Simulation summary

Mn2CuGe (space group P4/mmm), neutral H interstitial, 32-atom cell by r²SCAN => DOS within ~0.4 eV of E_F 0.599 states/eV per atom, spin polarization near E_F -29.78 %, net spin magnetic moment per cell 50.19 μ_B, largest atomic spin magnetic moment 3.329 μ_B
Si4CGe3 (100) (space group I-42m), film thickness 13.1 Å by PBEsol => E_vac − E_VBM 4.78 eV
Y4RuNi3 (space group P4/mmm) by HSE06 => calculated energy band gap 0.00 eV
NbFeS5 (space group P21/m), isolated sheet, 1-layer by rVV10 => net spin moment 0.22 μ_B/atom